EuPb2As2 in P-3m1
functional: PBE
E_form: -0.57 eV atom⁻¹

AgPdMg2 in Fm-3m, no. 225
functional: r2SCAN
E_form: -0.47 eV atom⁻¹

Np3Ge5Si2 in Cmmm
functional: r2SCAN
E_form: -0.41 eV atom⁻¹

MgZn2-type Tc2Sc
functional: PBE
E_form: -0.29 eV atom⁻¹